Computed values

Calculations on SrPdGa4 (#63) with r²SCAN yield a Sr 4d partial density of states at the Fermi level per eV per Sr atom of 0.31, a Pd 4d partial density of states at the Fermi level per eV per Pd atom of 0.17, a Ga 4s partial density of states at the Fermi level per eV per Ga atom of 0.065 and a Ga 4p partial density of states at the Fermi level per eV per Ga atom of 0.29. With r2SCAN+rVV10, we obtain for La4SnSeS2 (P2/m) a La 5d partial density of states at the Fermi level per eV per La atom of 0.54, a La 4f partial density of states at the Fermi level per eV per La atom of 0.11, a Sn 5s partial density of states at the Fermi level per eV per Sn atom of 0.001, a Sn 5p partial density of states at the Fermi level per eV per Sn atom of 0.23, a Se 4p partial density of states at the Fermi level per eV per Se atom of 0.056 and a S 3p partial density of states at the Fermi level per eV per S atom of 0.049. With r²SCAN, we obtain for Ca2Rh5ZnB2 (#127) a Ca 3d partial density of states at the Fermi level per eV per Ca atom of 0.12, a Rh 4d partial density of states at the Fermi level per eV per Rh atom of 0.37, a Zn 3d partial density of states at the Fermi level per eV per Zn atom of 0.017 and a B 2p partial density of states at the Fermi level per eV per B atom of 0.21. Calculations on Ni2Pd (#227) with r²SCAN yield a Ni 3d partial density of states at the Fermi level per eV per Ni atom of 1.57 and a Pd 4d partial density of states at the Fermi level per eV per Pd atom of 0.79. Calculations on Sc12Mg3Zr (#123) with r²SCAN yield a Sc 3d partial density of states at the Fermi level per eV per Sc atom of 0.94 and a Zr 4d partial density of states at the Fermi level per eV per Zr atom of 0.76. With r²SCAN, we obtain for CeCoSb2 (#129) a Ce 5d partial density of states at the Fermi level per eV per Ce atom of 0.40, a Ce 4f partial density of states at the Fermi level per eV per Ce atom of 2.39, a Co 3d partial density of states at the Fermi level per eV per Co atom of 0.85, a Sb 5s partial density of states at the Fermi level per eV per Sb atom of 0.026 and a Sb 5p partial density of states at the Fermi level per eV per Sb atom of 0.30. Calculations on BaPd6As2 (#123) with r²SCAN yield a Ba 5d partial density of states at the Fermi level per eV per Ba atom of 0.45, a Pd 4d partial density of states at the Fermi level per eV per Pd atom of 0.58, an As 4s partial density of states at the Fermi level per eV per As atom of 0.036 and an As 4p partial density of states at the Fermi level per eV per As atom of 0.66. Calculations on Y6SiS5 (#12) with r²SCAN yield an Y 4d partial density of states at the Fermi level per eV per Y atom of 0.57, a Si 3p partial density of states at the Fermi level per eV per Si atom of 0.11 and a S 3p partial density of states at the Fermi level per eV per S atom of 0.065. With r²SCAN, we obtain for ScNbSnC (#186) a Sc 3d partial density of states at the Fermi level per eV per Sc atom of 0.45, a Nb 4d partial density of states at the Fermi level per eV per Nb atom of 0.76, a Sn 5s partial density of states at the Fermi level per eV per Sn atom of 0.032, a Sn 5p partial density of states at the Fermi level per eV per Sn atom of 0.23 and a C 2p partial density of states at the Fermi level per eV per C atom of 0.091. With r2SCAN+rVV10, we obtain for Co5PdTe12 (C2/m) a Co 3d partial density of states at the Fermi level per eV per Co atom of 0.53, a Pd 4d partial density of states at the Fermi level per eV per Pd atom of 0.093, a Te 5s partial density of states at the Fermi level per eV per Te atom of 0.009 and a Te 5p partial density of states at the Fermi level per eV per Te atom of 0.38. With r²SCAN, we obtain for V4Ru5Zn (#123) a V 3d partial density of states at the Fermi level per eV per V atom of 1.19, a Ru 4d partial density of states at the Fermi level per eV per Ru atom of 0.43 and a Zn 3d partial density of states at the Fermi level per eV per Zn atom of 0.011. With r²SCAN, we obtain for YHfRu2 (#225) an Y 4d partial density of states at the Fermi level per eV per Y atom of 0.26, a Hf 5d partial density of states at the Fermi level per eV per Hf atom of 0.32 and a Ru 4d partial density of states at the Fermi level per eV per Ru atom of 0.31.